Calculated properties

1. amorphous InGaZnO4 cooled from the melt at 3 K/ps, mean spectrum of 8 random O atoms, quenched structure 4, no defects, broadening of 1 eV, energy axis shifted so the ZnO peak matches experiment: LAK with a full core hole on r2SCAN geometries (remark: not checked against measurements; a learned potential made the glass) absorption cross-section at the only O K-edge peak 0.97 Mb